Mn2NiSb6 (P-31m)
functional: r²SCAN
formation energy: -0.03 eV per atom

Rh6B2P (C2/m)
functional: r²SCAN
permittivity at 633 nm (ε1): -5.8
permittivity at 633 nm (ε2): 18

K3SrMg2Cl9 (P-3m1)
functional: r²SCAN+rVV10
field gradient Vzz (Sr): -4.08 ×10²¹ V/m²
field gradient's asymmetry (Sr): 0.00
quadrupole coupling size (Sr): 30.1 MHz
highest NQR line (Sr): 5.02 MHz
field gradient Vzz (Mg): 0.077 ×10²¹ V/m²
field gradient's asymmetry (Mg): 0.00

PdAu14Ga (Amm2)
functional: r²SCAN
calculated band gap with spin-orbit coupling: 0.00 eV

Ni5Zn4In (P4/mmm)
functional: r²SCAN
states at the Fermi level: 0.55 per eV per atom

Y4PdCu2Zn (R-3m)
functional: r²SCAN
shear modulus: 36.0 GPa
Young's modulus: 93.5 GPa
Poisson ratio: 0.30
density: 6.34 g/cm³
hydrostatic bulk modulus: 76.9 GPa
universal anisotropy index: 0.00

CuZn7 (P-6m2)
functional: r²SCAN
shear modulus: 60.2 GPa
Young's modulus: 152 GPa
Poisson ratio: 0.26
density: 7.98 g/cm³
hydrostatic bulk modulus: 105 GPa
universal anisotropy index: 0.20

AlTaO4 (aluminium tantalate) (C2/m)
functional: r²SCAN
electron mass (along b): 0.64 m_e
electron mass (at 29° from the normal to the ab plane): 1.9 m_e
electron mass (at 29° from a): 26 m_e